compound & case & theory & remark & change in adsorption energy relative to the clean surface (positive = weaker binding) [eV] \\
\hline
MoO2Cl2 adsorbed on Mo(321) precovered with 7.2 Cl per nm² & 1.11 nm² cell & optB88-vdW//rev-vdW-DF2 & the same calculation in rev-vdW-DF2 missed its lab check on clean surfaces; the layer rearranges into a higher form than its reference, and a lower one may exist; an adsorbed state may be short-lived; it may split as it lands & 2.94 \\